Calculated properties

| Compound | Space group | Case | Theory | Valence band maximum below the vacuum level [eV] | measured |
|---|---|---|---|---|---|
| Mg₂CdSe₃ | Cc | (331̄) surface plane, Mg₂CdSe₃ termination above Mg₂CdSe₃, from the bulk band edges | HSE06 | 6.70 | - |
| ZnSe₂O₅ (zinc diselenite) | C2/c | (111̄) surface plane, O termination above Se, from the bulk band edges | r²SCAN | 6.41 | - |
| ordered Hf₀.₂₅Zr₀.₇₅O₂ | P1̄ | (102̄) surface plane, 4 O termination above 2 O, from the bulk band edges | HSE06 | 6.90 | - |
| BaPt(PO₄)₂ | C2/m | (112̄) surface plane, O termination above O and O, from the bulk band edges | r²SCAN | 7.01 | - |
| Be₂Si₂As₃P | C2 | (110) surface plane, half a plane of As termination above Be, from the bulk band edges | r²SCAN | 5.00 | - |
| Ba2Nb6O15(TeO3)2 | C2/m | (20-1) surface, ending in half a plane of O over 3 O, from the bulk band edges | HSE06 | 7.98 | - |
| Mg₂RuH₆ | Fm3̄m | (331) surface plane, 2 H (out of MgH₃) termination above MgH (out of MgH₃) and Ru, from the bulk band edges | HSE06 | 6.91 | - |
| SrSn(PO4)2 | C2/c | (100) surface, ending in half a plane of Sr over O, from the bulk band edges | r²SCAN | 4.92 | - |
| TiGeTe6 | C2/m | (20-1) surface, ending in Te over Te and Te, from the bulk band edges | r²SCAN+rVV10 | 4.89 | - |
| BaUO₄ (barium monouranate) | Pbcm | (010) surface plane, 2 O termination above O, from the bulk band edges | r²SCAN | 5.65 | - |
| AgNi(SO₄)₂ | R3̄ | (101̄4) surface plane, O termination above O and O, from the bulk band edges | r²SCAN | 7.78 | - |
| kyanite (Al₂SiO₅) | - | (010) surface plane, Al₂O₄ termination above AlSi₂O₄, from the bulk band edges | r²SCAN | 7.47 | - |
| LaBiO₄ | C2/c | (010) surface plane, 2 O termination above La, from the bulk band edges | r²SCAN | 7.39 | - |
| SrAl₂O₄ (strontium monoaluminate) | C2 | (100) surface plane, Sr termination above 2 O, from the bulk band edges | HSE06 | 6.40 | - |
| PbTiO₃ (lead titanium oxide) | P2₁/m | (011) surface plane, Pb termination above O, from the bulk band edges | HSE06 | 6.19 | PbTiO3 (P4mm): ionisation energy 6.9 eV (valence band maximum relative to vacuum) |
| Ga7BN8 | Cm | (010) surface, ending in N over Ga4N2, from the bulk band edges | r²SCAN | 5.70 | - |
| C₈H₈Br₂CoN₂S₂ | C2/c | (111̄) surface plane, H termination above H and C, from the bulk band edges | HSE06 | 6.71 | - |
| ordered Ba₀.₈Ca₀.₂S | R3̄m | (101̄10) surface plane, Ba₄CaS₅ termination above Ba₄CaS₅, from the bulk band edges | HSE06 | 4.96 | - |
| ScMoF₆ | Fm3̄m | (100) surface plane, half a plane of F termination above ScMoF₄ and 2 F, from the bulk band edges | r²SCAN+U | 8.14 | - |
| Ag₅(PO₄)Te | P4/nmm | (101) surface plane, 2 O termination above O, from the bulk band edges | HSE06 | 5.79 | - |
| ZnCoP₂O₇ | P2₁/c | (010) surface plane, Zn termination above Co, from the bulk band edges | HSE06 | 7.24 | - |
| SrCaZnSbAs | Cmc21 | (100) surface, ending in SrCaZnSbAs over SrCaZnSbAs, from the bulk band edges | r²SCAN+rVV10 | 3.63 | - |
| Sr₂YGaS₅ | Cmc2₁ | (100) surface plane, Sr₂YGaS₅ termination above Sr₂YGaS₅, from the bulk band edges | HSE06 | 5.77 | - |
| Cs₂CoF₆ (caesium hexafluorocobaltate(IV)) | Fm3̄m | (111) surface plane, Cs termination above 3 F, from the bulk band edges | r²SCAN+U | 7.49 | - |
| Ba2CdB6O12 | R-3 | (0001) surface, ending in Ba over 3 O, from the bulk band edges | HSE06 | 6.35 | - |
| SiO₂ (silicon dioxide) | Cc | (001) surface plane, half a plane of O termination above Si, O and O, from the bulk band edges | r²SCAN | 10.53 | SiO2 (amorphous): ionisation energy 9.4 eV |
| BiCr₃(BO₃)₄ | R32 | (011̄2) surface plane, O termination above CrBO (out of BiCrB₂O₂), O and O, from the bulk band edges | r²SCAN+U | 6.14 | - |
| Ba₃Mo₂O₂(PO₄)₄ | P1̄ | (010) surface plane, O termination above O and Ba₂O₂, from the bulk band edges | HSE06 | 5.64 | - |
| Hg₂BeTe₃ | Cmc2₁ | (110) surface plane, Te termination above HgBeTe, from the bulk band edges | r²SCAN+rVV10 | 5.10 | - |
| K₆Na₃AlSb₄ | P6₃/mmc | (101̄0) surface plane, 2 Sb termination above 2 K, from the bulk band edges | r²SCAN+rVV10 | 3.85 | - |
| AlCrTaO6 | P42nm | (110) surface, ending in 3 O over Al2Cr2Ta2O6, from the bulk band edges | HSE06 | 7.81 | - |
| YRhO₃ | Pnma | (100) surface plane, 2 O termination above Y, from the bulk band edges | r²SCAN | 4.85 | - |